First-principles data

Mo$_{7}$Zr (space group No. 123)
functional: r2SCAN-L
density of states within about 0.2 eV of the Fermi level: 0.535 states/eV per atom